{"formula": "L10 TiGa", "sg": "P4/mmm", "case": "+2.4% biaxial strain in the (001) plane, other dimensions held", "xc": "SevenNet-0 (machine-learned potential)", "remark": "without LO-TO splitting", "highest phonon wavenumber at q = 0 (without LO–TO splitting) [cm⁻¹]": 184}
{"formula": "1T-HfSe2", "case": "-0.5% equibiaxial strain in (0001)", "xc": "DFT-LDA", "remark": "without LO-TO splitting", "highest phonon wavenumber at q = 0 (without LO–TO splitting) [cm⁻¹]": 222}